DFT results

DFT (PBEsol) predicts that In3Ag2CuMg6Ba3 (space group Fmm2, no. 42) has an enthalpy of formation of -0.2 eV/atom. BEEF-vdW gives Al2GeTe (space group I-42d, no. 122) an enthalpy of formation of -0.2 eV/atom. DFT (PBEsol) gives VS (vanadium(II) sulfide) (space group Pnma, no. 62) an enthalpy of formation of -1.0 eV/atom. In the lab, VS (B8, P63/mmc) shows a formation enthalpy of -188 kJ/mol (298 K). DFT (PBEsol) predicts that Ga2Sc2La (space group I4/mmm, no. 139) has an enthalpy of formation of -0.5 eV/atom. SevenNet-0 (machine-learned potential) predicts that RuCs2F2Br4 (space group I4/mmm, no. 139) (remark: doubtful: it relaxed to a cell whose proportions differ from the given one's by over 8%) has an enthalpy of formation of -1.5 eV/atom. DFT (PBEsol) gives Pd4Nb (space group I4/m, no. 87) an enthalpy of formation of -0.4 eV/atom. r2SCAN+SOC gives NbAgRb2S4 (space group Fddd, no. 70) (remark: doubtful: it includes the strain energy of another functional's geometry) an enthalpy of formation of -1.2 eV/atom. mBEEF gives ordered Y2Si2.5Ge0.5 (space group C2/m, no. 12) (remark: doubtful: it includes the strain energy of another functional's geometry) an enthalpy of formation of -0.7 eV/atom. OFR2 gives CaLa2As2 (space group P4/mbm) (remark: doubtful: it includes the strain energy of another functional's geometry) an enthalpy of formation of -1.4 eV/atom. hybrid DFT (HSE06) gives a two-dimensional crystal of SnWS2Te2 (space group Cm, no. 8) (1 layer) (remark: doubtful: it includes the strain energy of another functional's geometry) an enthalpy of formation of -0.1 eV/atom. r2SCAN-L gives Mg2HgCd2S4Se (space group Imm2, no. 44) (remark: doubtful: it includes the strain energy of another functional's geometry) an enthalpy of formation of -0.9 eV/atom. DFT (r2SCAN) gives TlMnAsI6 (space group P312) (remark: doubtful: it includes the strain energy of another functional's geometry) an enthalpy of formation of -0.7 eV/atom. LAK gives Sc2HfLa6 (space group Immm, no. 71) (remark: doubtful: it includes the strain energy of another functional's geometry) an enthalpy of formation of 0.2 eV/atom. DFT (PBEsol) gives Sn2CdZnAs4 (space group I-4, no. 82) an enthalpy of formation of -0.1 eV/atom. DFT (LDA) gives Al5Pd6 (space group Immm, no. 71) (remark: doubtful: it includes the strain energy of another functional's geometry) an enthalpy of formation of -0.8 eV/atom. hybrid DFT (HSE06) gives γ-CuBe (remark: doubtful: it includes the strain energy of another functional's geometry) an enthalpy of formation of -0.1 eV/atom. DFT (LDA) predicts that Ni2GeS4 (space group Fd-3m) has an enthalpy of formation of -0.4 eV/atom. hybrid DFT (HSE06) predicts that In6N3PAs2 (space group P31m, no. 157) (remark: doubtful: it includes the strain energy of another functional's geometry) has an enthalpy of formation of 0.1 eV/atom. MS1 gives ordered NiSe0.5S1.5 (space group P-3m1, no. 164) (remark: doubtful: it includes the strain energy of another functional's geometry) an enthalpy of formation of -0.2 eV/atom. DFT (PBEsol) gives MoSrF6 (space group I4/m, no. 87) an enthalpy of formation of -3.0 eV/atom. r2SCAN+SOC predicts that Zn2Pd8As (space group Immm, no. 71) (remark: doubtful: it includes the strain energy of another functional's geometry) has an enthalpy of formation of -0.4 eV/atom. DFT (LDA) predicts that IrZr3 (space group I-42m, no. 121) (remark: doubtful: it includes the strain energy of another functional's geometry) has an enthalpy of formation of -0.5 eV/atom. SevenNet-0 (machine-learned potential) gives PdPtTe2Se2 (space group Pc, no. 7) an enthalpy of formation of -0.3 eV/atom. r2SCAN+D3(BJ) gives Pt3MgO8 (space group R-3m, no. 166) an enthalpy of formation of -0.8 eV/atom.